VFeO3 (R-3): theory against experiment

### Lattice constant a
| source | value | notes |
|---|---|---|
| PBE+U | 5.12 Å | calculated |
| expt. | 5.026 Å | ilmenite |

### Lattice constant c
| source | value | notes |
|---|---|---|
| PBE+U | 13.97 Å | calculated |
| expt. | 13.735 Å | ilmenite |